Computed values

According to rev-vdW-DF2, the Hf(NH₂)Cl + H → Hf(NH₂) + HCl reaction with all species adsorbed on Hf/N-terminated HfN(100) (remark: the saddle is only one stage's, and another may be higher; freeing the products takes more than this barrier; DFT didn't follow the whole path; a reactant or product has no intact minimum) has a breaking Hf-Cl bond distance at the TS of 3.40 Å, a Cl-H bond length in the transition state (forming bond) of 1.33 Å, a TS imaginary mode frequency with a frozen slab (absolute value) of 35 cm-1, a transition-state net Bader charge of the adsorbate of -0.04 e and a ΔZPE‡ (forward) of 0.00 eV.